Simulation summary

When the As primary knock-on atom (PKA) in Al1 As1 [No. 216] (E<sub>PKA</sub> = 29.7 eV, one run, T = 0 K, 144 atoms, CN = 4 (Al), initial velocity along [-0.2 -1 -0.57], 29° off the PKA→bonded neighbor vector, impact parameter b = 1.2 Å to Al 2.1 Å ahead) is calculated with r2SCAN (remark: not checked against measurements), the trajectory's peak potential energy above that of the defect-free crystal is 24.20 eV.